Calculated properties

1. surface-hydroxylated bixbyite-structured Y₂O₃(111) bearing 3.1 bridge-bonded OH per nm², C atom (in C5HF6O2; bonded to 3 F and C; one of 2 alike) of reacted hexafluoroacetylacetone (enol) (split into C5HF6O2 (on Y) and H (on O)), adsorbed at an areal density of 0.52/nm²: r2SCAN+rVV10 (remark: other products may be lower) shortest C–F bond length 1.34 angstrom, length of the longest carbon–fluorine bond 1.35 angstrom, length of the C–C bond 1.54 angstrom, height relative to the topmost heavy atom of the surface before adsorption 2.5 angstrom